Calculated properties

According to PBE+U, hexagonal europium yttrium cobalt carbide (Eu2YCo13C2) [P6/mmm] has a lattice parameter a of 5.059 Å and a unit cell dimension c of 10.56 Å.
According to DFT-PBEsol, ZrSiC2 [P63mc] has a lattice parameter a of 3.286 Å, a unit cell dimension c of 11.24 Å, a mass per unit volume of 4.531 g cm⁻³, a mean nearest-neighbour distance of 1.971 Å, a distance from silicon to the closest atom in its first coordination shell of 1.898 Å and a d_max from Si to its first coordination shell of 1.977 Å.
At the DFT-PBEsol level, NbVN2 [P-6] (+3% biaxial strain in the (0001) plane) shows a lattice parameter a of 5.055 Å, a unit cell dimension c of 5.444 Å, a mass per unit volume of 7.106 g cm⁻³, a mean nearest-neighbour distance of 2.141 Å, a distance from niobium to the closest atom in its first coordination shell of 2.183 Å and a d_max from Nb to its first coordination shell of 2.216 Å.
According to DFT-PBEsol, orthorhombic strontium scandium niobium oxide (Sr2ScNbO6) [Amm2] ((010) plane strained biaxially by -3%) has a lattice parameter a of 7.822 Å, a unit-cell edge length b of 5.850 Å, a unit cell dimension c of 5.575 Å, a mass per unit volume of 5.326 g cm⁻³, a mean nearest-neighbour distance of 2.070 Å and a distance from oxygen to the closest atom in its first coordination shell of 1.892 Å.
According to DFT (r2SCAN), MgPbF6 [P4/mmm] (at 1.5 GPa) has a lattice parameter a of 4.145 Å, a unit cell dimension c of 8.050 Å, a mass per unit volume of 4.147 g cm⁻³, a mean nearest-neighbour distance of 2.041 Å, a distance from lead to the closest atom in its first coordination shell of 2.018 Å and a d_max from Pb to its first coordination shell of 2.073 Å.
According to PBE+D3(BJ), tetragonal copper gallium sulfide (CuGaS2) [P4/mmm] (ε_[001] = -0.8%, uniaxial) has a lattice parameter a of 3.552 Å, a unit cell dimension c of 4.899 Å, a mass per unit volume of 5.304 g cm⁻³, a mean nearest-neighbour distance of 2.450 Å, a distance from copper to the closest atom in its first coordination shell of 2.450 Å and a d_max from Cu to its first coordination shell of 2.511 Å. Experimentally, unstrained CuGaS2 (chalcopyrite, I-42d) has a density of 4.38 g/cm³ (298 K).
At the DFT-PBE level, rhombohedral Hg5STe4 [R3m] shows a lattice parameter a of 4.621 Å, a unit cell dimension c of 56.52 Å, a mass per unit volume of 7.367 g cm⁻³ and a mean nearest-neighbour distance of 2.794 Å.
At the DFT-PBEsol level, tetragonal rhenium molybdenum oxide (ReMoO6) [P42_12] shows a lattice parameter a of 5.323 Å, a unit cell dimension c of 7.602 Å, a mass per unit volume of 5.830 g cm⁻³, a mean nearest-neighbour distance of 1.857 Å, a distance from rhenium to the closest atom in its first coordination shell of 1.814 Å and a d_max from Re to its first coordination shell of 1.935 Å.
According to DFT (LDA), tetragonal HfGeO4 [I-4m2] has a lattice parameter a of 3.781 Å, a unit cell dimension c of 10.05 Å, a mass per unit volume of 7.281 g cm⁻³ and a mean nearest-neighbour distance of 1.912 Å.
According to DFT-PBEsol, CaMgAsI [Pmm2] has a lattice parameter a of 4.498 Å, a unit-cell edge length b of 4.714 Å, a unit cell dimension c of 6.749 Å, a mass per unit volume of 3.089 g cm⁻³, a mean nearest-neighbour distance of 2.720 Å and a distance from iodine to the closest atom in its first coordination shell of 3.059 Å.
At the PBE+D3(BJ) level, hexagonal In2SeS [P-6m2] ((0001) plane strained biaxially by +1.5%) shows a lattice parameter a of 4.015 Å, a unit cell dimension c of 16.30 Å, a mass per unit volume of 4.970 g cm⁻³, a mean nearest-neighbour distance of 2.611 Å, a distance from sulfur to the closest atom in its first coordination shell of 2.567 Å and a d_max from S to its first coordination shell of 2.567 Å.
At the DFT (r2SCAN) level, Ca3LaGe8 [P-4m2] shows a lattice parameter a of 4.524 Å, a unit cell dimension c of 13.88 Å, a mass per unit volume of 4.910 g cm⁻³ and a mean nearest-neighbour distance of 2.674 Å.